DFT results

cubic Ca4LiB3N6 (space group Im-3m, #229)
functional: r2SCAN
mean Bader basin volume (Li): 3.0 Å³
mean Bader basin volume (Ca): 12.5 Å³
mean Bader basin volume (B): 3.4 Å³
mean Bader basin volume (N): 19.1 Å³

orthorhombic Ni2BaP3 (space group Cmcm, #63)
functional: r2SCAN
formation energy: -0.83 eV per atom

Ba3ZnPtO6 (space group R-3c)
functional: r2SCAN
electron density of states mass: 14 m_e
effective density of conduction states at 300 K: 1.4e+21 per cm³
distance to the next conduction band: 0.00 eV
hole mass: 2.7 m_e
hole density of states mass: 6.8 m_e
effective density of valence states at 300 K: 4.4e+20 per cm³

Ba20PtRu11O48 (space group Pm)
functional: HSE06
calculated band gap: 1.83 eV

orthorhombic AuZrHfN (space group Cmcm, #63)
functional: r2SCAN
absorption of a small sphere in water (400 to 700 nm): 17 μm²/μm³
absorption of a small sphere in water (700 to 1350 nm): 4.4 μm²/μm³

rhombohedral TbOF
functional: r2SCAN
elastic constant (C11): 251 GPa
elastic constant (C12): 109 GPa
elastic constant (C13): 104 GPa
elastic constant (C33): 225 GPa
elastic constant (C44): 82.9 GPa
elastic constant (C14): 22.9 GPa

spinel Rh2MgO4
functional: GW (G₀W₀@r²SCAN)
calculated band gap: 2.86 eV

monoclinic PtRu2La6Cl3 (space group C2/m, #12)
functional: r²SCAN+rVV10
absorption of a small sphere in water (400 to 700 nm): 13 μm²/μm³
absorption of a small sphere in water (700 to 1350 nm): 7.6 μm²/μm³

monoclinic IrAg3Br7 (space group Cm, #8)
functional: r²SCAN+rVV10
formation energy: -0.34 eV per atom

hexagonal Sn2Pd3Ba (space group P6mm, #183)
functional: r2SCAN
interband ε2 (3 eV): 7.6
interband ε2 (5 eV): 7.6

tetragonal RuTi2Hf (space group P4/mmm, #123)
functional: r2SCAN
volume: 16.9 Å³ per atom

AgAuIn2Se4 (space group I-42m)
functional: r²SCAN+rVV10
mean Bader basin volume (Ag): 23.5 Å³
mean Bader basin volume (Au): 27.6 Å³
mean Bader basin volume (In): 21.5 Å³
mean Bader basin volume (Se): 31.2 Å³